Within r2SCAN, LiTaW3Te2S6 in P63/mmc is found to have a bulk modulus B of 51 GPa.

Within r2SCAN, the (001) surface plane of nickel iridium telluride Ni<sub>45</sub>IrTe<sub>32</sub> in No. 6 (slab: large) is found to have a DFT-r2SCAN adsorption energy of atomic hydrogen of -0.46 eV, a DFT-r2SCAN adsorption energy of atomic sulfur of 0.47 eV and a r2SCAN-calculated ΔΔE_ads(H − S) of -0.93 eV.

Within r2SCAN, Ta<sub>2</sub>WAu intermetallic in No. 129 is found to have a V/N of 17.1 A^3/atom.

Within r2SCAN, the cesium ruthenium antimonide CsRu<sub>2</sub>Sb<sub>2</sub> in No. 139 is found to have a ρ of 6.78 g/cm^3, an E<sub>hull</sub> (compound itself excluded from the hull) of 104 meV per atom, an atomization energy per atom of 3.90 eV/atom and a total DOS at the Fermi energy of 0.65 per eV per atom.